Formula, Symmetry, Method, Result
triclinic C32H30Fe2N4O2, P-1, r2SCAN+rVV10 shifted to the HSE06 gap, refractive index for 589 nm light polarised at an angle of 25° to the a-axis 1.79; 589 nm refractive index along an indicatrix axis inclined at 26° to b 1.82; index of refraction at 589 nm for light polarized 43° from the c-axis 1.96
monoclinic CrNdO4Cl, C2/m, r2SCAN shifted to the HSE06 gap, "refractive index n along [010] at λ = 589 nm 2.02; index of refraction at 589 nm for light polarized 7° from the c-axis 2.17; refractive index (589 nm, nearly ⊥ bc plane) 2.21"
tetragonal Sc2O2Se, I4/mmm, r2SCAN shifted to the HSE06 gap, refractive index perpendicular to the c axis at 589 nm 2.86; nc(589 nm) 2.48
rhombohedral ordered Cs0.5K0.5InI4, R-3, r2SCAN+rVV10 shifted to the HSE06 gap, refractive index perpendicular to the c axis at 589 nm 2.05; nc(589 nm) 2.01